First-principles data

Calculations on Ga replacing Si in anticotunnite Mg$_2$Si (on 1 of 16 sublattice sites) with HSE06 yield a density of states within about 0.4 eV of the Fermi level of 0.178 states/eV per atom.
With LDA, we obtain for WMoSSe3 (Pm) a calculated band gap of 0.90 eV.
With r2SCAN+SOC, we obtain for the (11-20) surface of Au2AgZn (R-3m) (13.1 Å film) a density of states within about 0.2 eV of the Fermi level of 0.287 states/eV per atom.
With HSE06, we obtain for the (0001) surface of Mn1 Pt3 (P6$_3$/mmc, hexagonal) (d$_{slab}$ = 4.5 Å) (remark: doubtful: it includes the strain energy of another functional's geometry) a surface energy of 1.48 J/m².
With PET-OMat-S (machine-learned potential), we obtain for the (110) surface of Co1 Sn4 (Ccce, orthorhombic) (d$_{slab}$ = 5.4 Å) a surface energy of 0.37 J/m².
Calculations on a neutral C vacancy in NbMo3C2N2 (P-6m2) (32-atom cell, from the pure elements) with r2SCAN yield a formation energy of 1.81 eV.
Calculations on Li replacing Mg in Cs1 K1 Mg1 Pb1 (P2$_1$/m, monoclinic) (on 1 of 8 sublattice sites) with B1WC (remark: doubtful: the result may have an error that comes from the set-up or the analysis) yield a largest spin moment on one atom of 0.146 μB.
With r2SCAN+D3(BJ)-ATM, we obtain for the (010) surface of Al2 Cu1 I1 Se3 (Cm, monoclinic) (d$_{slab}$ = 5.8 Å) an electron affinity of 4.59 eV.
Calculations on the (10-10) surface of Co3AuSn2 (P-3m1) (14.9 Å film) with MACE-MPA-0 (machine-learned potential) yield a surface energy of 1.21 J/m².
Calculations on the (110) surface of Heusler ScPd2Al (Fm-3m) (11.1 Å film) with vdW-DF-cx yield a work function of 3.68 eV.
With HISS, we obtain for a neutral Sn-on-In antisite in Br2 I2 In2 Sn1 (P$\bar{1}$, triclinic) (supercell size: 35 atoms) a calculated widest gap near the Fermi level of 1.593 eV, a net spin moment of the cell of 1 μB and a largest spin moment on one atom of 0.058 μB.
With HSE06, we obtain for ordered Ba$_{0.25}$Sr$_{0.75}$S (P4/mmm, tetragonal) a lattice constant a of 4.346 Å, a lattice constant c of 12.26 Å, a density of 3.788 g/cm³, a mean distance to the nearest neighbour of 3.014 Å and a shortest distance between two atoms of 2.981 Å.
Calculations on the (001) surface of Ge2 Si1 (C2, monoclinic) (12.1 Å thick hydrogen-passivated film) with LDA yield an ionization energy of 4.83 eV.
With HSE06, we obtain for Cd replacing Pd (site 2 of 3) in Pd12 Sr1 (Immm, orthorhombic) (on 1 of 24 sublattice sites) a substitution energy of -1.64 eV.
Calculations on Cu1 Li5 O4 (P$\bar{1}$, triclinic) with r2SCAN yield a formation energy of -1.68 eV per atom.
With DSH, we obtain for Pb replacing Nb in ferroelectric LiNbO$_3$ (R3c, rhombohedral) (on 1 of 8 sublattice sites) a calculated widest gap near the Fermi level of 3.332 eV, a calculated gap between filled and empty levels of 0.000 eV, a net spin moment of the cell of 1 μB and a largest spin moment on one atom of 0.294 μB. Experimentally, undoped LiNbO3 (R3c) has an optical gap of 3.7 eV (298 K).
Calculations on Mn replacing Ni in Mg2 Ni3 Sc3 (P6$_3$/mcm, hexagonal) (on 1 of 12 sublattice sites) with r2SCAN yield a substitution energy of 1.18 eV.
Calculations on Co6Ni7Cu (P3m1) with PBEsol yield a formation energy of 0.01 eV per atom.
Calculations on a neutral Pt-on-Se antisite (site 2 of 3) in Pt3 S2 Se3 Te1 (P3m1, trigonal) (supercell size: 36 atoms, reference: pure elements) with BEEF-vdW (remark: doubtful: it includes the strain energy of another functional's geometry) yield a formation energy of 0.84 eV.
With r2SCAN, we obtain for Cl replacing S (next to 2 Cd and 2 Mg) in ordered Mg$_{0.25}$Cd$_{0.75}$S (P$\bar{4}$m2, tetragonal) (on 1 of 16 sublattice sites) a substitution energy of 0.85 eV.
Calculations on Pd substituting for Ge in Mg2GeO4 (Fd-3m) (1 in 8) with r2SCAN yield a calculated widest gap near the Fermi level of 1.899 eV and a calculated gap between filled and empty levels of 0.000 eV. Experimentally, Mg2GeO4 (spinel, Fd-3m) has an optical gap of 5.1 eV (film, spectroscopic ellipsometry).
Calculations on Cd5 S1 Se3 Te1 (R3m, rhombohedral) with HSE06 yield a lattice constant a of 4.365 Å, a lattice constant c of 53.55 Å, a density of 5.405 g/cm³, a mean distance to the nearest neighbour of 2.644 Å and a shortest distance between two atoms of 2.552 Å.
With LDA, we obtain for a slab model of the (001) surface of Ge3 Te4 (around 12 angstroms thick, outermost tellurium swapped out for sulfur) a work function of 5.32 eV.
Calculations on a neutral B vacancy in AlBN2 (P3m1) (36-atom cell, from the pure elements) with r2SCAN yield a formation energy of 6.34 eV.